DFT results

LaFeAl2O6 (R3) by GGA-PBEsol (remark: not the ground state) -> largest on-site spin moment 3.868 μB
rubidium nickel tribromide (P6_3/mmc), (10-10) surface, 18.8 Å film by GGA-PBEsol (remark: not the ground state) -> total magnetic moment per atom 0.40 μB/atom
HfV6Ge6 (P6/mmm), (10-11) surface, 7.8 Å film by r²SCAN -> work function φ 4.45 eV
Mn3Co5Ni2 (P4/mmm), (110) surface, 3.4 Å film by LDA (remark: not the ground state) -> density of states within about 0.2 eV of the Fermi energy 1.293 states/eV per atom, spin polarization near the Fermi level -44.78 %, largest on-site spin moment 3.669 μB
Y2Pt4InAl, (10-10)-cut slab, about 8 Å thick by HSE06 -> work function φ 3.84 eV
In5AlAs3Sb3 (Amm2), Sn_As center (next to 6 In), 1 in 12 by SOGGA11 -> density of states within about 0.4 eV of the Fermi energy 0.357 states/eV per atom
cadmium metatitanate (Pmc2_1), vanadium substituting for Ti, 1 in 8 by LDA -> calculated maximum bandgap in the neighbourhood of the Fermi energy 1.603 eV, calculated HOMO-LUMO gap 0.000 eV [measured: undoped CdTiO3 (phase not stated): band gap 2.8 eV]
Th2Pd2In (P4/mbm), neutral V_In center, 30-atom cell, from the pure elements by PET-MAD-S 1.6 (machine-learned potential) -> formation enthalpy 2.32 eV